DFT results

crystal & case & functional & remark & energy of reaction per attached molecule starting from the unfunctionalised substrate and the gas (negative if downhill) [eV] \\
\hline
bare (111)-oriented copper surface & ordered monolayer of the thiol C12H23F3S (R-SH → RS* + ½ H2, R = 12,12,12-trifluorododecyl), 4.55 molecules per nm², 1 per cell & BEEF-vdW on rev-vdW-DF2 geometries & not checked against measurements; without the metal adatoms that real thiolates bind & -1.51 \\
bare α-Al2O3(0001) & ordered monolayer of the amine C18H39N (R-NH2 → RNH2*, R = octadecyl), 5.11 molecules per nm², 1 per cell & r2SCAN+rVV10 on rev-vdW-DF2 geometries & not checked against measurements & -2.90 \\